Calculated properties

Rb6AlSb3 (10-1) (space group P21/m) by r2SCAN+rVV10 -> E_surf 0.3 J/m^2
LaTaN3 (100) (space group P21/c) by r2SCAN meta-GGA (remark: perhaps lowered by a distortion) -> E_surf 1.4 J/m^2
rock-salt CaO (space group Fm-3m), (100) surface by r2SCAN meta-GGA -> E_surf 0.8 J/m^2; vs lab value: CaO (Fm-3m): mean surface energy 1.37 J/m² (powder, 296 K, surface enthalpy from heat of solution, heat of dissolution)
Ti6AuIn (221) (space group Pm-3) by GGA-PBEsol -> E_surf 2.2 J/m^2